Q: What does r2SCAN give for cubic Hf$_{3}$N$_{4}$Sc (Pm-3m)?
A: The formation energy per atom is -2.03 eV atom⁻¹.

Q: What does HSE06 give for Ba3MgTiWO9 (P63mc)?
A: The formation energy per atom is -2.93 eV atom⁻¹.

Q: What does r2SCAN give for tetragonal FeGeMn (I4mm)?
A: The formation energy per atom is -0.02 eV atom⁻¹.

Q: What does r2SCAN give for CrO2 (Pnma)?
A: The formation energy per atom is -2.11 eV atom⁻¹.
In experiments on CrO2 (P42/mnm), the formation enthalpy is -590 kJ/mol, or -2.04 eV/atom (298 K).